According to HISS + transition-state theory with r2SCAN prefactors, oxygen vacancy (V_O) in a-InGaZnO₄ (N = 168 atoms, sample 5) (remark: a learned potential made the glass; not checked against measurements; corrected for the glass's own relaxation) has an Arrhenius activation energy of the defect diffusivity (q = +2, 100–400 °C) of 1.24 eV and a log10 of the diffusion prefactor in cm²/s (charge +2, 100 to 400 °C) of -1.2.